Simulation summary

Ga<sub>3</sub>Ru<sub>4</sub>Li<sub>2</sub> in #139
functional: DFT-HSE06
theoretical band gap: 0.00 eV

MgAl2SnP4 in I-4
functional: evGW0
theoretical band gap: 2.55 eV

stannous telluride in #148
functional: r²SCAN+rVV10
theoretical band gap: 0.45 eV
experiment: SnTe (phase not stated): band gap = 0.3 eV (4.2 K, direct, band order inverted at L)

ordered Cs<sub>0.5</sub>K<sub>0.5</sub>Si in #195
functional: DFT-r2SCAN
theoretical band gap: 1.54 eV

Bi<sub>3</sub>Th<sub>5</sub> in #193
functional: DFT-HSE06
theoretical band gap: 0.00 eV

Ta<sub>2</sub>Pb<sub>2</sub>Sr<sub>7</sub>N<sub>6</sub> in #5
functional: r²SCANh
theoretical band gap: 0.86 eV

PaCu<sub>2</sub>RbS<sub>4</sub> in #12
functional: DFT-HSE06
theoretical band gap: 1.89 eV

NiCu<sub>8</sub>Ca<sub>7</sub>O<sub>16</sub> in #38
functional: r²SCAN+U
theoretical band gap: 1.44 eV